Simulation summary

Calculations on a Cl atom (bonded to Hf; one of 4 alike) of intact adsorbed HfCl4 on a-Si₂N₂O with 1.7 NH₂/nm², 3.4 OH/nm² and 3.4 NH/nm² (surface concentration Γ = 0.85 nm⁻²) with r2SCAN+rVV10 (remark: one small patch, and a learned potential made the glass; the surface is metastable, as it has a lower form) yield a d(Cl–Hf) of 2.34 Å and a height z (z = 0 at the top heavy atom of the adsorbate-free surface) of 2.6 Å. With r2SCAN+rVV10, we obtain for a Cl atom (bonded to Hf; one of 2 alike) of intact adsorbed HfCl4 on hydroxylated (001) face of monoclinic-phase HfO₂ bearing 7.6 bridging OH groups per square nanometer (surface concentration Γ = 0.95 nm⁻²) (remark: partly dissociated, with a bond stretched by over 18%) a d(Cl–Hf) of 2.36 Å and a height z (z = 0 at the top heavy atom of the adsorbate-free surface) of 3.4 Å.